WC in Fm-3m, on the lattice of TiC; GGA-PBEsol; N(E) within ~0.2 eV of E_F: 0.494 states/eV per atom
As4S3O in P1, -1.5% biaxial strain in the (001) plane; r2SCAN+D3(BJ); E_strain: 2.761 meV atom⁻¹; mean in-plane stress σ_∥ (positive = tensile): -1.345 GPa
Zr2Ru3Sn in P-3m1; PET-OMat-S (machine-learned potential); E_f: -0.60 eV atom⁻¹
Hf3Ta2NbC6 in P-3m1, on the lattice of Ti3Ta2NbC6; LDA; N(E) within ~0.4 eV of E_F: 0.258 states/eV per atom
Li2AgPO4 in I-42m; GGA-PBEsol; static k value: 7.3
TaNiCo4 in F-43m; HSE; N(E) within ~0.2 eV of E_F: 0.617 states/eV per atom; spin polarization around the Fermi energy: -62.08 %; maximum atom-resolved spin moment: 2.098 μB
Ni2In-type Mg2Sn; r²SCAN; N(E) within ~0.2 eV of E_F: 0.381 states/eV per atom; Drude plasma energy ħω_p averaged over directions: 7.827 eV; in-plane Drude plasma frequency: 8.188 eV; intraband plasma frequency ω_p (E ∥ c): 7.048 eV; ρ × λ (directional average): 10.48 10⁻¹⁶ Ω m²; ρ_0λ within the basal plane: 9.892 10⁻¹⁶ Ω m²
BaIrSiO6 in P312, +1% uniaxial strain along [11-20]; r²SCAN; magnetic moment: 0.32 μ_B/atom